Computed values

| Crystal | Space group | System | Theory | Result |
|---|---|---|---|---|
| hexagonal NaMoAs$_{2}$ | P-6m2 | (11-20) facet | r2SCAN+rVV10 | workfunction 3.1 eV |
| orthorhombic ordered Mg$_{0.75}$Cd$_{0.25}$O | Cmmm | (021) facet | r2SCAN meta-GGA | IP 4.9 eV |
| Ti3Ge2N4 | P-3m1 | - | r2SCAN meta-GGA | enthalpy of formation -1.0 eV atom⁻¹ |
| tetragonal BaZr$_{4}$Tc$_{3}$As | P4/nmm | - | r2SCAN meta-GGA | mean atomic volume 24 Å^3/atom |